Computed values

- Ni at the Σ9 (111)/(-1-15)[1-10] asymmetric tilt grain boundary in fcc Cu, substitutional solute on the Cu site, 1.0 atoms nm⁻²: r2SCAN (remark: a lower structure may exist; the solute's site lies off the boundary plane) d_min(Ni-Cu) 2.40 Å, Bader charge q_B of the Ni impurity -0.11 e, Δδ_n (normal expansion, relative to clean GB) 0.00 Å
- hydroxylated α-cristobalite SiO₂(101) (single silanols, 4.9 OH/nm²), band of the Si-C stretch of CH3 bonded to Si (mixed with the skeletal bend at Si bonded to C, two N and O; one mode per cell) at the reacting site after the step O-H* + SiMe2(NMe2)2 → O-SiMe(NMe2)2* + CH4, 1.6 nm² per periodic cell: PBEsol (remark: not checked against measurements; the product may have lower forms) IR intensity per cell with the field normal to the surface 3.2 km/mol
- Co substituting for Ni at the Σ7 (321)[1̄11] symmetric tilt grain boundary in CsCl-type NiAl, Ni substitutional site, 2.1 Å off the boundary plane, 1 solute/0.92 nm²: r2SCAN (remark: not checked against measurements) E_seg vs. substitutional solute in bulk NiAl (E_seg < 0: segregation favored) 0.05 eV
- gaseous TaCl4(NH2), name: amidotetrachlorotantalum: G0W0@ωB97X-D3(BJ)//ωB97X-D3(BJ) (remark: not checked against measurements) IE of occupied level 7, numbered from the top with degenerate levels merged 13.6 eV, IE of occupied level 8, numbered from the top with degenerate levels merged 13.9 eV, IE of occupied level 9, numbered from the top with degenerate levels merged 14.5 eV, IE of occupied level 10, numbered from the top with degenerate levels merged 15.3 eV, IE of occupied level 11, numbered from the top with degenerate levels merged 17.8 eV, IE of occupied level 12, numbered from the top with degenerate levels merged 24.7 eV
- RhCl₃* → RhCl₂* + Cl* step on a RhSi(011) surface (MnP type, b < a < c) terminated by Si and precovered with 12.6 Si atoms per nm², slab cell with a surface area of 1.58 nm²: r²SCAN+rVV10//rev-vdW-DF2 (remark: the same calculation in rev-vdW-DF2 missed its lab check on clean surfaces' barriers; the surface itself rearranges; the layer rearranges into a higher form than its reference, and a lower one may exist; the search may have missed a lower arrangement of the layer; only an estimate, as no saddle converged; the clean surface's value is doubtful) transition-state destabilisation relative to the clean surface, both energies referenced to the gas (positive = less stable) -1.41 eV
- the transition state of the gas-phase protolysis Pt(CH3)2(cod) + CH3SH → Pt(CH3S)(CH3)(cod) + CH4, singlet path; cod: 1,5-cyclooctadiene: ωB97X-D3(BJ) length of the Pt-C bond being cleaved 2.29 Å, Pt–C Mayer BO (bond being broken) 0.60, length of the H-S bond being cleaved 1.64 Å, H–S Mayer BO (bond being broken) 0.48, interatomic distance R(Pt-S) of the incipient bond 2.63 Å, MBO of the forming Pt–S bond 0.37
- Ge(100)(2×1) with 0.5 ML OH and 0.5 ML H paired on each dimer, with OH confined to one side of the row, Si atom (in Cl3Si; bonded to 3 Cl, and to O of the surface) of the adsorbed product of the step O-H* + SiCl4 → O-SiCl3* + HCl, at a coverage of 0.78/nm²: r²SCAN ΔSCF on r²SCAN+rVV10 geometries (remark: its lab check passed, but had no case like this; the product may have lower forms) binding energy E_b of the silicon 2p3/2 level with respect to the vacuum level of the surface without adsorbates (calibrated to one measured line) 108.14 eV
- a-Si₃N₄ (NH₂ areal density = 4.3 nm⁻², NH areal density = 4.3 nm⁻²), etch step (*N)2Si(OH)2 + H2O(g) + H2O(g) → (*N)Si(OH)3 + *NH + H2O(g) (H2O breaking the Si-N back bond, with a second H2O as the proton's relay; once the site has reacted with 1 H2O), Si site with initial bond lengths Si-O 1.65, 1.66 Å and Si-N 1.74, 1.74 Å, breaking the 1.74 Å bond, 1.16 nm² cell: transition-state theory on rev-vdW-DF2//r²SCAN+rVV10 (remark: r2SCAN+rVV10 missed its lab check on barriers; its edge-sharing tetrahedra may be unusually reactive; one patch of a glass that a learned potential made; one site of one small amorphous model; the surface is metastable, as it has a lower form) log10 of the forward rate constant (s⁻¹) at 25 °C, starting from the adsorbed reactant -10.2, log10 of the forward rate constant (s⁻¹) at 250 °C, starting from the adsorbed reactant -0.2, log10 of the forward rate constant (s⁻¹) at 600 °C, starting from the adsorbed reactant 5.1
- TiTaN₂ [I4₁/amd], substitutional Mg on the Ti site (Mg_Ti), alloy with an ordered atomic arrangement: RPBE on r²SCAN geometries (remark: not checked against measurements) dissolution energy of Mg with elemental bulk Mg and Ti as reference states 0.75 eV
- clean, distorted cubic TaN(100) surface, Cl atom (in ClSi; bonded to Si, and to Ta of the surface) of reacted SiCl2 (split into ClSi (on N and Ta) and Cl (on Ta)), at a coverage of 0.65/nm²: RPBE ΔSCF on r²SCAN+rVV10 geometries (remark: not checked against measurements; the thin slab distorts; the surface is metastable, as it has a lower form; includes a rearrangement of the slab; the slab is probably too thin, so it may be 0.4 eV off; other products may be lower) BE(Cl 2p3/2) + Φ(adsorbate-free surface) − BE(Cl 2p3/2, Cl bonded to Si in SiCl₂ gas) -3.42 eV
- a single Bi adatom at a close-packed step of Al(100): transition-state theory on PBEsol with r²SCAN+rVV10's prefactor (remark: the same calculation in r2SCAN+rVV10 missed its lab check on barriers) jump rate per path over the step edge to the lower terrace at 25 °C 0.0028 s⁻¹, jump rate per path over the step edge to the lower terrace at 100 °C 2.5 s⁻¹, jump rate per path over the step edge to the lower terrace at 250 °C 5700 s⁻¹, jump rate per path over the step edge to the lower terrace at 400 °C 420000 s⁻¹
- zircon-type hafnium silicate, substitutional W on the Hf site (W_Hf): r²SCAN with HSE06 band edges (remark: spin-orbit coupling matters here, and is left out; less sure for a partly filled d or f shell; an unsure finite-size correction; the host's gap may be too narrow) (-1/-4) level relative to the valence band maximum 6.45 eV, (-1/-4) level's depth below the conduction band minimum 0.79 eV
- amorphous gallium-zinc oxide (1:1 Ga:Zn), O atom (bonded to 1 Ga and 2 Zn; 2.91 Å from the defect) at an O vacancy (charge +2; the missing O was bonded to 2 Ga and 1 Zn; nearest metals Zn at 1.8 Å, Ga at 2.0 Å, Ga at 2.4 Å, Ga at 3.0 Å and Zn at 3.2 Å): LAK on r²SCAN geometries (remark: such values missed their lab check; a learned potential made the glass) ¹⁷O QCC (C_Q) 5.48 MHz
- reaction Mo(PhEt)2* → Mo(PhEt)* + PhEt* on Mo(321) precovered with 0.6 PhEt per nm², 1.67 nm² cell, PhEt: ethylbenzene: rev-vdW-DF2 (remark: this method missed its lab check on clean surfaces' barriers; any barrier to entering the layer is left out) apparent activation barrier, referenced to the gas-phase reactant -5.15 eV
- product complex of the gas-phase abstraction Ru(CH3)Cp(CO)2 + O → Ru(CH2)Cp(CO)2 + OH, triplet state: ωB97M-V//ωB97X-D3(BJ) (remark: not checked against measurements) ΔH_298 with respect to the isolated reactants -43.8 kJ mol⁻¹
- reaction 2 NiCp2(g) + 3 Al(C2H5)3(g) → Ni2Al3(s) + 4 CpH(g) + 9 C2H4(g) + 5/2 H2(g): r²SCAN+rVV10//rev-vdW-DF2 (remark: this method missed its lab check, putting depositions too far uphill) electronic reaction energy ΔE_r 4.68 eV, reaction Gibbs energy at 200 °C with all gaseous species at partial pressures of 1 bar -2.83 eV, reaction Gibbs energy at 300 °C with all gaseous species at partial pressures of 1 bar -4.19 eV, reaction Gibbs energy at 400 °C with all gaseous species at partial pressures of 1 bar -5.52 eV